Simulation summary

Formula & System & Method & Remark & Solute binding energy relative to a substitutional site in bulk Ru, negative if bound [eV] \\
\hline
tin impurity at the (11$\bar{2}$2)[1$\bar{1}$00] symmetric tilt boundary in hexagonal close-packed ruthenium & substituting on the most open Ru site, one solute atom per 0.95 nm² & r²SCAN & this method missed its lab check & -0.56 \\